Simulation summary

Zr2ZnAs (P21/m, #11), (011) face / RPA, on RPBE's structures / ΔE_ads of CO at the RPA level: -2.52 eV
Ta2BeSi (P21/m), (012) surface / RPA, on RPBE's structures / ΔE_ads of CO at the RPA level: -2.14 eV
CuPt-ordered Ga0.5Al0.5As (R3m, #160), (11-20) face, sites: 1 / RPA, on RPBE's structures / ΔE_ads of CO at the RPA level: -0.30 eV
Rh2Pt (Pnma, #62), (001) face / RPA, on RPBE's structures / ΔE_ads of CO at the RPA level: -1.60 eV